compound & system & theory & remark & result \\
\hline
reaction Ru(CH2CHCHCH2)(PhEt)* → Ru(CH2CHCHCH)(PhEt)* + H* on Ru(10-15) precovered with 1.2 PhEt per nm² & 1.69 nm² cell, PhEt: ethylbenzene & harmonic transition-state theory on r2SCAN+rVV10//rev-vdW-DF2 & the same calculation in rev-vdW-DF2 missed its lab check on clean surfaces' barriers; an adsorbate's ring lies on the surface, and has nearly left its metal; may be too fast, as any rise to the separated fragments isn't counted & log10 of the rate constant of the forward reaction in s⁻¹ at 200 °C 9.4; log10 of the rate constant of the forward reaction in s⁻¹ at 300 °C 10.0; log10 of the rate constant of the forward reaction in s⁻¹ at 400 °C 10.4 \\
CH₃OH(a) → CH₃(a) + OH(a) on Ir(211) precovered with 9.1 × 10¹⁴ CO/cm² & 1.09 nm² cell & harmonic transition-state theory on r2SCAN+rVV10//rev-vdW-DF2 & the same calculation in rev-vdW-DF2 missed its lab check on clean surfaces' barriers; only an estimate, as no saddle converged & log10 of the rate constant of the forward reaction in s⁻¹ at 200 °C -5.8; log10 of the rate constant of the forward reaction in s⁻¹ at 300 °C -2.7; log10 of the rate constant of the forward reaction in s⁻¹ at 400 °C -0.5; log₁₀(k_−1/s⁻¹), reverse step, per site with θ = 1 for each reacting adsorbate, T = 300 °C 1.0; decadic logarithm of the reactive sticking coefficient at 300 °C in the absence of blocking by the layer -12.2 \\
reaction Hf(N(CH3)2)2* + H* → Hf(N(CH3)2)* + HN(CH3)2* on Hf/N-terminated HfN(100) & - & harmonic transition-state theory on optB88-vdW//rev-vdW-DF2 & the same calculation in rev-vdW-DF2 missed its lab check on barriers; the saddle is only one stage's, and another may be higher; a much lower path may exist; DFT didn't follow the whole path & log10(k_f/s⁻¹) at 200 °C, per site at unit coverages -14.8; log10(k_f/s⁻¹) at 300 °C, per site at unit coverages -9.8; log10(k_f/s⁻¹) at 400 °C, per site at unit coverages -6.4; log₁₀(k_−1/s⁻¹), reverse step, per site with θ = 1 for each reacting adsorbate, T = 300 °C 7.4 \\
Al(C₂H₅)₃I* → Al(C₂H₅)₂I* + C₂H₅* on aluminum-terminated D0₂₃-phase ZrAl₃(110) & - & harmonic transition-state theory on rev-vdW-DF2 & this method missed its lab check on barriers; an earlier saddle may be higher; a reactant or product has no intact minimum & log10 of the rate constant of the forward reaction in s⁻¹ at 200 °C 7.3; log10 of the rate constant of the forward reaction in s⁻¹ at 300 °C 8.1; log10 of the rate constant of the forward reaction in s⁻¹ at 400 °C 8.7 \\
reaction Cu(dmap)2* → Cu(dmap)* + dmap* on Al-terminated θ-CuAl2(001) precovered with 2.7 CH3CH(CH2)CH3 per nm² & 1.83 nm² cell, dmap: 1-dimethylamino-2-propoxide & harmonic transition-state theory on rev-vdW-DF2 & this method missed its lab check on clean surfaces' barriers; the surface itself rearranges; the layer rearranges into a higher form than its reference, and a lower one may exist; the search may have missed a lower arrangement of the layer; may be too fast, as any rise to the separated fragments isn't counted & log10 of the rate constant of the forward reaction in s⁻¹ at 200 °C 11.7; log10 of the rate constant of the forward reaction in s⁻¹ at 300 °C 11.8; log10 of the rate constant of the forward reaction in s⁻¹ at 400 °C 11.9 \\
elementary step cyclo[C(CH₂)CHCHCHCH]* → cyclo[C(CH)CHCHCHCH]* + H* on Si-terminated HfSi (210), axes b < c < a & - & harmonic transition-state theory on r2SCAN+rVV10//rev-vdW-DF2 & the same calculation in rev-vdW-DF2 missed its lab check on barriers & log10 of the rate constant of the forward reaction in s⁻¹ at 200 °C 1.8; log10 of the rate constant of the forward reaction in s⁻¹ at 300 °C 3.7; log10 of the rate constant of the forward reaction in s⁻¹ at 400 °C 5.1; log₁₀(k_−1/s⁻¹), reverse step, per site with θ = 1 for each reacting adsorbate, T = 300 °C 6.4; log10 of the reactive sticking probability at 300 °C 0.0 \\
the reaction CHCCHC* → 2 CHC* on Rh(100) & - & harmonic transition-state theory on RPBE//rev-vdW-DF2 & - & log10 of the rate constant of the forward reaction in s⁻¹ at 200 °C 3.8; log10 of the rate constant of the forward reaction in s⁻¹ at 300 °C 5.5; log10 of the rate constant of the forward reaction in s⁻¹ at 400 °C 6.7; log₁₀(k_−1/s⁻¹), reverse step, per site with θ = 1 for each reacting adsorbate, T = 300 °C 2.2 \\
the reaction CH2NCHCH* → CHCHN* + CH2* on Al-terminated Ni2Al3(10-11) & - & harmonic transition-state theory on RPBE//rev-vdW-DF2 & - & log10 of the rate constant of the forward reaction in s⁻¹ at 200 °C 0.9; log10 of the rate constant of the forward reaction in s⁻¹ at 300 °C 3.2; log10 of the rate constant of the forward reaction in s⁻¹ at 400 °C 4.8; log₁₀(k_−1/s⁻¹), reverse step, per site with θ = 1 for each reacting adsorbate, T = 300 °C -4.8 \\